Relaxed structures from a DFT study of interstitial Be at the perfect screw dislocation in Si (Fd-3m)

They can include metastable forms and reference structures, such as a clean host or a free molecule. Learned potentials proposed many of the starting structures, and made any amorphous part.

The defect in the dipole's cell (BeSi576, charge -2), relaxed in r2SCAN:
577
Lattice="20.3435 -18.8596 1.9249 19.8426 18.8596 -1.9245 0 0 15.3992" pbc="T T T"
Si 28.89 9.813 -0.963
Si 13.285 8.966 -0.688
Si 26.658 9.065 -0.734
Si 13.278 6.61 -0.623
Si 15.505 9.773 -0.553
Si 24.416 13.01 -0.584
Si 17.763 5.875 -0.461
Si 24.437 5.924 -0.535
Si 19.981 6.682 -0.453
Si 19.976 9.038 -0.497
Si 22.198 9.843 -0.541
Si 15.506 12.132 -0.523
Si 22.194 12.202 -0.492
Si 17.725 12.934 -0.45
Si 17.789 3.521 -0.319
Si 17.703 15.289 -0.32
Si 19.915 16.106 -0.3
Si 19.852 18.457 -0.05
Si 15.732 0.363 -0.025
Si 39.057 0.386 0.007
Si 13.567 -0.454 0.051
Si 5.598 0.446 0.079
Si 24.658 -3.49 0.401
Si 13.504 -2.812 0.362
Si 5.481 2.789 0.36
Si 34.5 3.461 0.375
Si 26.888 -2.681 0.54
Si 32.272 2.628 0.481
Si 11.318 -3.701 0.644
Si 7.714 3.51 0.61
Si 11.305 -6.02 0.716
Si 7.708 5.885 0.705
Si 29.141 -6.659 0.848
Si 30.014 6.658 0.834
Si 29.143 -9.027 0.925
Si 30.018 9.019 0.913
Si 9.053 -6.688 1.037
Si 9.925 9.018 0.972
Si 9.923 6.654 1.052
Si 31.35 -5.873 1.188
Si 27.776 3.604 1.21
Si 27.775 5.946 1.162
Si 12.16 9.766 1.188
Si 25.545 9.852 1.23
Si 31.334 -3.482 1.292
Si 14.41 5.842 1.344
Si 25.546 12.215 1.292
Si 6.767 -2.663 1.37
Si 12.201 2.679 1.351
Si 16.632 6.645 1.437
Si 23.322 6.705 1.401
Si 16.629 9.001 1.386
Si 23.319 9.063 1.367
Si 18.849 9.805 1.426
Si 14.381 12.916 1.388
Si 4.55 -3.487 1.492
Si 33.578 -2.799 1.524
Be 29.179 0.286 1.549
Si 25.572 2.786 1.526
Si 14.423 3.485 1.494
Si 21.103 5.902 1.479
Si 18.844 12.16 1.467
Si 21.062 12.968 1.455
Si 10.284 -0.55 1.604
Si 18.914 2.735 1.638
Si 21.126 3.546 1.613
Si 21.035 15.321 1.594
Si 33.424 -0.458 1.788
Si 23.39 -0.377 1.92
Si 2.199 0.419 1.902
Si 12.403 0.355 1.885
Si 18.982 0.385 1.909
Si 25.581 0.436 1.869
Si 35.666 0.358 1.9
Si 16.777 -0.433 1.958
Si 6.677 -0.339 2.026
Si 19.152 -16.121 2.178
Si 21.364 -15.304 2.2
Si 21.285 -3.537 2.215
Si 16.831 -2.786 2.189
Si 21.344 -12.949 2.333
Si 19.088 -6.7 2.341
Si 14.619 -3.591 2.292
Si 23.5 -2.722 2.265
Si 35.638 2.701 2.253
Si 4.355 3.578 2.285
Si 16.871 -12.224 2.37
Si 23.563 -12.144 2.41
Si 16.869 -9.864 2.422
Si 23.565 -9.785 2.443
Si 19.092 -9.057 2.382
Si 14.629 -5.946 2.421
Si 21.308 -5.893 2.353
Si 14.644 -13.032 2.456
Si 25.792 -6.619 2.521
Si 10.155 -2.773 2.512
Si 12.41 -9.094 2.618
Si 25.786 -8.977 2.581
Si 12.414 -6.745 2.628
Si 28.045 -3.461 2.609
Si 31.144 3.453 2.551
Si 28.029 -5.841 2.714
Si 8.811 2.867 2.656
Si 31.138 5.826 2.689
Si 8.709 0.561 2.931
Si 28.893 9.822 2.891
Si 7.935 -5.868 3.027
Si 11.058 5.85 3.043
Si 32.507 -6.74 3.102
Si 7.946 -3.499 3.149
Si 28.9 2.843 3.119
Si 26.663 6.705 3.134
Si 26.663 9.064 3.126
Si 11.059 3.484 3.186
Si 13.284 6.631 3.226
Si 13.282 8.992 3.158
Si 30.25 -2.741 3.285
Si 24.439 5.926 3.322
Si 19.972 9.032 3.349
Si 15.507 9.779 3.293
Si 22.193 9.837 3.305
Si 15.504 12.135 3.321
Si 24.411 13 3.255
Si 34.711 -3.587 3.442
Si 17.756 5.868 3.385
Si 19.975 6.676 3.393
Si 22.19 12.195 3.354
Si 17.723 12.94 3.397
Si 36.925 -2.785 3.543
Si 3.401 -2.717 3.472
Si 15.562 2.697 3.475
Si 17.778 3.512 3.524
Si 24.456 3.571 3.452
Si 17.703 15.296 3.527
Si 28.706 0.552 3.556
Si 22.243 2.765 3.558
Si 19.914 16.108 3.551
Si 3.246 -0.377 3.814
Si 36.865 -0.431 3.768
Si 15.603 0.355 3.832
Si 22.3 0.415 3.825
Si 39.076 0.385 3.823
Si 19.84 18.458 3.813
Si 13.378 -0.461 3.931
Si 20.106 -0.404 3.854
Si 26.628 -0.378 3.885
Si 5.409 0.441 3.894
Si 32.483 0.359 3.875
Si 22.489 -16.091 4.099
Si 18.017 -15.348 4.132
Si 17.951 -3.571 4.129
Si 20.162 -2.756 4.109
Si 13.49 -2.805 4.21
Si 5.467 2.798 4.209
Si 34.517 3.485 4.245
Si 17.997 -12.992 4.274
Si 24.683 -12.928 4.337
Si 20.218 -12.183 4.266
Si 20.214 -9.826 4.309
Si 15.752 -6.731 4.333
Si 22.43 -6.666 4.305
Si 17.97 -5.926 4.259
Si 24.623 -3.506 4.261
Si 13.527 -12.254 4.431
Si 15.75 -9.089 4.363
Si 22.436 -9.023 4.354
Si 24.651 -5.864 4.405
Si 26.841 -2.704 4.411
Si 30.442 -0.604 4.437
Si 32.299 2.679 4.39
Si 26.907 -12.15 4.509
Si 13.531 -9.897 4.497
Si 26.91 -9.794 4.522
Si 11.258 -3.527 4.458
Si 7.653 3.683 4.495
Si 11.264 -5.903 4.552
Si 7.668 6.002 4.57
Si 29.151 -6.684 4.698
Si 30.011 6.645 4.683
Si 29.14 -9.044 4.769
Si 9.931 9.022 4.824
Si 30.017 9.009 4.758
Si 9.049 -6.673 4.894
Si 9.921 6.664 4.897
Si 31.409 -6.037 5.027
Si 27.78 5.918 5.039
Si 31.427 -3.722 5.114
Si 27.787 3.557 5.126
Si 12.168 9.755 5.066
Si 25.532 9.867 5.073
Si 25.532 12.222 5.142
Si 6.775 -2.695 5.189
Si 12.21 2.649 5.228
Si 14.407 5.831 5.191
Si 23.313 6.709 5.249
Si 16.628 8.999 5.233
Si 23.313 9.065 5.216
Si 14.395 12.905 5.247
Si 4.554 -3.503 5.329
Si 14.43 3.47 5.346
Si 21.095 5.906 5.327
Si 16.629 6.64 5.286
Si 18.85 9.806 5.273
Si 18.848 12.163 5.312
Si 21.067 12.973 5.301
Si 33.608 -2.814 5.382
Si 25.565 2.783 5.389
Si 21.046 15.329 5.439
Si 8.69 0.533 5.452
Si 18.903 2.736 5.483
Si 21.115 3.551 5.46
Si 33.679 -0.453 5.692
Si 6.571 -0.371 5.729
Si 18.97 0.384 5.73
Si 16.778 -0.435 5.758
Si 23.378 -0.379 5.806
Si 2.201 0.418 5.794
Si 25.566 0.439 5.768
Si 35.843 0.359 5.763
Si 12.297 0.324 5.876
Si 19.156 -16.125 6.019
Si 21.368 -15.314 6.044
Si 16.824 -2.785 6.029
Si 14.614 -3.595 6.136
Si 21.277 -3.537 6.072
Si 23.489 -2.723 6.129
Si 35.675 2.699 6.101
Si 4.353 3.575 6.14
Si 21.346 -12.958 6.18
Si 16.877 -12.214 6.224
Si 19.093 -9.054 6.234
Si 19.086 -6.698 6.195
Si 21.305 -5.892 6.207
Si 14.656 -13.018 6.32
Si 23.566 -12.156 6.259
Si 16.872 -9.857 6.275
Si 23.56 -9.801 6.292
Si 14.629 -5.95 6.261
Si 12.403 -9.092 6.44
Si 25.789 -9.023 6.426
Si 12.406 -6.734 6.429
Si 25.784 -6.663 6.366
Si 28.013 -3.528 6.438
Si 8.818 2.755 6.363
Si 31.124 3.468 6.425
Si 10.162 -2.882 6.503
Si 31.132 5.84 6.548
Si 28.013 -5.889 6.56
Si 28.888 9.817 6.734
Si 10.264 -0.575 6.78
Si 7.918 -5.864 6.883
Si 30.455 -0.659 6.856
Si 11.041 5.843 6.888
Si 32.523 -6.759 7
Si 7.914 -3.499 7.026
Si 30.275 -2.964 6.988
Si 28.912 2.738 7.036
Si 11.027 3.476 7.008
Si 26.638 6.746 6.96
Si 13.29 8.954 7.012
Si 26.65 9.089 6.964
Si 13.281 6.602 7.076
Si 15.509 9.767 7.146
Si 24.412 13.016 7.11
Si 17.759 5.877 7.236
Si 24.428 5.934 7.169
Si 19.977 6.685 7.243
Si 19.972 9.041 7.2
Si 22.194 9.847 7.156
Si 15.514 12.123 7.175
Si 22.191 12.205 7.206
Si 17.731 12.93 7.249
Si 34.732 -3.601 7.296
Si 3.419 -2.715 7.313
Si 15.575 2.707 7.333
Si 24.439 3.579 7.301
Si 36.94 -2.789 7.402
Si 22.226 2.769 7.405
Si 17.785 3.523 7.377
Si 17.715 15.284 7.38
Si 19.923 16.104 7.4
Si 32.472 0.313 7.612
Si 19.865 18.456 7.648
Si 13.565 -0.453 7.747
Si 3.373 -0.373 7.671
Si 20.047 -0.405 7.705
Si 26.658 -0.388 7.737
Si 36.91 -0.439 7.664
Si 15.729 0.365 7.67
Si 22.239 0.418 7.673
Si 39.089 0.388 7.695
Si 5.596 0.445 7.776
Si 22.485 -16.09 7.957
Si 18.04 -15.339 7.98
Si 17.937 -3.567 7.978
Si 20.146 -2.755 7.96
Si 28.785 0.52 7.99
Si 18.009 -12.986 8.122
Si 20.227 -12.179 8.113
Si 17.961 -5.923 8.11
Si 24.635 -3.513 8.105
Si 13.503 -2.811 8.06
Si 5.48 2.788 8.059
Si 34.529 3.471 8.083
Si 24.684 -12.93 8.196
Si 20.218 -9.825 8.157
Si 15.747 -9.084 8.215
Si 22.439 -9.022 8.201
Si 15.742 -6.727 8.185
Si 22.433 -6.667 8.154
Si 24.657 -5.871 8.249
Si 32.313 2.645 8.206
Si 13.52 -12.234 8.283
Si 13.519 -9.869 8.345
Si 11.318 -3.699 8.343
Si 26.857 -2.712 8.257
Si 7.713 3.507 8.31
Si 26.901 -12.136 8.407
Si 26.908 -9.786 8.4
Si 11.305 -6.019 8.414
Si 7.708 5.881 8.406
Si 29.153 -6.689 8.549
Si 30.012 6.671 8.533
Si 29.145 -9.049 8.624
Si 30.018 9.03 8.611
Si 9.053 -6.685 8.735
Si 9.928 9.007 8.677
Si 9.924 6.645 8.754
Si 31.39 -5.973 8.89
Si 27.753 3.673 8.906
Si 27.761 5.999 8.852
Si 12.169 9.736 8.901
Si 25.534 9.876 8.924
Si 31.402 -3.625 8.976
Si 14.409 5.844 9.05
Si 25.54 12.232 8.99
Si 6.765 -2.661 9.069
Si 12.201 2.681 9.052
Si 16.632 6.645 9.139
Si 23.31 6.715 9.1
Si 16.628 9 9.089
Si 23.314 9.072 9.066
Si 18.849 9.805 9.128
Si 14.394 12.898 9.092
Si 4.546 -3.483 9.189
Si 33.613 -2.822 9.224
Si 25.565 2.792 9.224
Si 14.423 3.487 9.196
Si 21.093 5.91 9.178
Si 18.844 12.16 9.171
Si 21.061 12.968 9.157
Si 10.283 -0.548 9.302
Si 18.903 2.738 9.337
Si 21.112 3.555 9.312
Si 21.035 15.322 9.299
Si 33.585 -0.47 9.505
Si 23.335 -0.382 9.628
Si 2.207 0.419 9.602
Si 12.403 0.356 9.584
Si 18.956 0.388 9.615
Si 25.508 0.434 9.571
Si 35.777 0.357 9.599
Si 16.759 -0.432 9.66
Si 6.673 -0.337 9.725
Si 19.162 -16.121 9.874
Si 21.37 -15.303 9.898
Si 21.275 -3.54 9.915
Si 16.827 -2.785 9.891
Si 21.346 -12.949 10.032
Si 19.086 -6.7 10.041
Si 14.616 -3.59 9.992
Si 23.486 -2.725 9.965
Si 35.672 2.702 9.952
Si 4.357 3.578 9.985
Si 16.88 -12.219 10.071
Si 23.563 -12.147 10.109
Si 16.872 -9.861 10.123
Si 23.563 -9.79 10.142
Si 19.094 -9.056 10.082
Si 14.629 -5.944 10.12
Si 21.305 -5.894 10.054
Si 14.657 -13.025 10.159
Si 25.791 -6.633 10.217
Si 10.155 -2.77 10.21
Si 31.163 3.493 10.234
Si 12.41 -9.09 10.317
Si 25.784 -8.988 10.28
Si 12.414 -6.741 10.327
Si 28.044 -3.505 10.284
Si 28.03 -5.872 10.407
Si 8.81 2.867 10.357
Si 31.152 5.856 10.384
Si 28.81 0.559 10.496
Si 8.707 0.56 10.631
Si 28.891 9.834 10.587
Si 7.934 -5.862 10.725
Si 28.915 2.874 10.745
Si 11.058 5.849 10.748
Si 32.528 -6.781 10.82
Si 7.946 -3.495 10.848
Si 26.641 6.754 10.812
Si 26.653 9.1 10.818
Si 30.284 -2.841 10.867
Si 11.059 3.482 10.889
Si 13.284 6.629 10.938
Si 13.281 8.99 10.878
Si 24.431 5.937 11.016
Si 15.508 9.776 11
Si 22.192 9.84 11.008
Si 15.505 12.132 11.032
Si 24.411 13.002 10.96
Si 34.73 -3.607 11.143
Si 24.442 3.58 11.142
Si 17.754 5.87 11.088
Si 19.973 6.679 11.097
Si 19.971 9.034 11.053
Si 22.19 12.197 11.057
Si 17.723 12.938 11.105
Si 36.94 -2.792 11.246
Si 3.401 -2.717 11.175
Si 15.56 2.698 11.178
Si 17.776 3.514 11.228
Si 17.701 15.294 11.239
Si 22.232 2.771 11.253
Si 19.912 16.108 11.258
Si 26.78 -0.335 11.446
Si 3.244 -0.377 11.52
Si 36.913 -0.438 11.483
Si 15.598 0.357 11.538
Si 22.265 0.421 11.523
Si 32.577 0.365 11.493
Si 39.108 0.386 11.532
Si 19.84 18.457 11.533
Si 30.486 -0.611 11.631
Si 13.375 -0.459 11.634
Si 20.082 -0.404 11.555
Si 5.408 0.441 11.598
Si 22.492 -16.091 11.8
Si 18.04 -15.341 11.832
Si 17.949 -3.57 11.83
Si 20.16 -2.754 11.81
Si 24.644 -3.486 11.946
Si 13.49 -2.802 11.911
Si 5.467 2.799 11.911
Si 34.535 3.492 11.934
Si 18.009 -12.985 11.974
Si 24.684 -12.929 12.037
Si 20.227 -12.176 11.967
Si 20.22 -9.82 12.009
Si 15.754 -6.725 12.033
Si 22.44 -6.656 12.002
Si 17.972 -5.923 11.959
Si 13.54 -12.237 12.127
Si 15.756 -9.081 12.063
Si 22.443 -9.015 12.053
Si 24.664 -5.85 12.099
Si 26.868 -2.666 12.067
Si 32.32 2.682 12.055
Si 26.908 -12.151 12.209
Si 13.537 -9.884 12.196
Si 26.911 -9.796 12.222
Si 11.258 -3.523 12.158
Si 7.653 3.685 12.197
Si 11.265 -5.898 12.251
Si 7.668 6.005 12.271
Si 29.151 -6.69 12.396
Si 30.017 6.668 12.37
Si 29.141 -9.048 12.47
Si 9.928 9.029 12.528
Si 30.019 9.026 12.453
Si 9.049 -6.664 12.592
Si 9.92 6.67 12.6
Si 31.408 -6.036 12.716
Si 27.77 3.619 12.714
Si 27.777 5.96 12.682
Si 31.418 -3.718 12.782
Si 12.157 9.782 12.775
Si 25.534 9.866 12.781
Si 25.534 12.221 12.848
Si 6.775 -2.694 12.891
Si 12.211 2.649 12.931
Si 14.409 5.829 12.898
Si 16.629 8.999 12.939
Si 23.314 9.065 12.917
Si 14.384 12.915 12.95
Si 4.554 -3.502 13.033
Si 21.096 5.906 13.029
Si 16.63 6.64 12.991
Si 23.314 6.709 12.951
Si 18.851 9.805 12.978
Si 18.848 12.162 13.018
Si 21.068 12.972 13.006
Si 33.604 -2.821 13.063
Si 25.574 2.796 13.062
Si 14.431 3.468 13.051
Si 21.045 15.329 13.144
Si 8.69 0.534 13.153
Si 18.905 2.736 13.185
Si 21.116 3.551 13.161
Si 33.687 -0.46 13.359
Si 6.571 -0.371 13.431
Si 23.421 -0.367 13.448
Si 18.97 0.385 13.439
Si 25.633 0.444 13.357
Si 16.779 -0.434 13.463
Si 2.201 0.417 13.505
Si 35.847 0.359 13.452
Si 12.297 0.324 13.58
Si 19.165 -16.124 13.723
Si 21.375 -15.311 13.747
Si 16.826 -2.784 13.731
Si 14.616 -3.592 13.837
Si 21.293 -3.528 13.767
Si 23.509 -2.709 13.815
Si 35.671 2.698 13.799
Si 4.354 3.578 13.842
Si 21.35 -12.955 13.881
Si 16.885 -12.208 13.922
Si 19.099 -9.047 13.934
Si 19.094 -6.692 13.894
Si 21.314 -5.884 13.905
Si 14.664 -13.011 14.016
Si 23.569 -12.152 13.96
Si 16.878 -9.851 13.974
Si 23.564 -9.796 13.992
Si 14.631 -5.946 13.961
Si 30.432 -0.621 14.05
Si 12.407 -9.082 14.138
Si 25.791 -9.015 14.124
Si 12.408 -6.726 14.129
Si 25.788 -6.653 14.061
Si 28.008 -3.507 14.102
Si 8.818 2.756 14.063
Si 31.15 3.507 14.081
Si 28.012 -5.871 14.248
Si 10.163 -2.882 14.204
Si 31.143 5.867 14.234
Si 10.264 -0.575 14.483
Si 7.919 -5.864 14.585
Si 30.248 -2.874 14.605
Si 28.898 2.893 14.597
Si 11.041 5.846 14.588
Si 32.501 -6.719 14.714
Si 7.915 -3.499 14.727
Si 11.027 3.478 14.708
Si 26.656 6.713 14.659
Si 28.761 0.621 14.94
Si 34.707 -3.591 14.998
Si 3.419 -2.716 15.017
Si 15.579 2.703 15.034
Si 24.453 3.569 14.992
Si 36.919 -2.783 15.106
Si 22.24 2.765 15.101
Si 32.367 0.308 15.192
Si 3.375 -0.374 15.378
Si 20.085 -0.402 15.397
Si 26.684 -0.362 15.365
Si 36.865 -0.434 15.381
Si 22.294 0.413 15.35
Si 22.486 -16.089 15.662
Si 18.037 -15.338 15.68
Si 17.946 -3.563 15.677
Si 20.159 -2.752 15.656
Si 18.01 -12.984 15.822
Si 20.228 -12.176 15.813
Si 17.967 -5.919 15.808
Si 24.686 -12.926 15.897
Si 20.222 -9.82 15.857
Si 15.752 -9.077 15.913
Si 22.444 -9.014 15.901
Si 15.747 -6.721 15.884
Si 22.443 -6.656 15.852
Si 24.668 -5.853 15.945
Si 13.529 -12.218 15.976
Si 13.525 -9.857 16.043
Si 26.903 -12.128 16.107
Si 26.908 -9.776 16.1
